{"compound": "monoclinic Al5NAs2Sb2", "space_group": "Cm", "system": "external pressure of 0.5 GPa", "method": "DFT-r2SCAN", "volume [Å³/atom]": 23}
{"compound": "trigonal BaSrCo4O8", "space_group": "P-31m", "method": "DFT-r2SCAN", "remark": "not the ground state", "formation energy [eV/atom]": -1.8}
{"compound": "hexagonal Mg2Ga", "space_group": "P-62m", "method": "DFT-r2SCAN", "density of states within about 0.2 eV of the Fermi level [states/eV per atom]": 0.291, "energy relative to the P-62c structure [meV/atom]": -3.48}
{"compound": "orthorhombic Ru2Co2Ni3", "space_group": "Cmmm", "system": "at the lattice parameters of Fe2Co2Ni3", "method": "DFT-PBEsol", "density of states within about 0.2 eV of the Fermi level [states/eV per atom]": 1.353, "spin polarisation near the Fermi level [%]": -33.00, "largest spin moment on one atom [μB]": 1.595}
{"compound": "trigonal LuAgMo2O8", "space_group": "P-3m1", "method": "HSE06+BSE", "remark": "doubtful", "binding energy of the lowest direct exciton [eV]": 1.796, "energy of the lowest bright exciton [eV]": 3.853, "refractive index at 589 nm with excitons": 1.999}
{"compound": "tetragonal ScPt2Zn", "space_group": "P4/mmm", "method": "DFT-PBEsol", "volume [Å³/atom]": 16}
{"compound": "In2PSb", "space_group": "P-4m2", "system": "at 3 GPa", "method": "HSEsol", "theoretical band gap [eV]": 0.0}
{"compound": "TiFeGe", "space_group": "P63/mmc", "method": "DFT-r2SCAN", "volume [Å³/atom]": 13}